DFT results

Crystal  Symmetry  System  measured  Functional  Remark  Surface energy [J/m²]
zirconium carbide(11-20)  R3m  8.2 Å thick  ZrC (Fm-3m): mean surface energy = 0.9 J/m²  PET-MAD-S 1.6 (machine-learned potential)  -  2.2
ordered In0.2Ga0.4Al0.4As(11-20)  R3m  4.1 Å thick  -  PET-OMat-S (machine-learned potential)  -  0.5
ferric oxide(0001)  R-3c  4.4 Å thick  Fe2O3 (haematite, R-3c): mean surface energy = 1.357 J/m² (surface free energy in vacuo)  PBEsol  doubtful  1.2
cobalt(111)  Fm-3m  12.0 Å thick  Co (Fm-3m): mean surface energy = 2.282 J/m² (high temperature, near melting point)  LDA  doubtful: it includes the strain energy of another functional's geometry  2.6
Br1 Ca2 Sb1(11-20)  P-6m2  7.9 Å thick  -  SCAN  doubtful: it includes the strain energy of another functional's geometry  0.3
GeSiO4  Cmmm  (010) surface, 12.3 Å film  -  PET-OMat-S (machine-learned potential)  -  0.9
hcp nickel(10-10)  P63/mmc  12.9 Å thick  Ni (Fm-3m): mean surface energy = 2.28 J/m² (solid-vapor surface)  PBE  -  2.0
In2AlSb3  P3m1  (11-20) surface, 6.8 Å film  -  LDA  doubtful: it includes the strain energy of another functional's geometry  0.6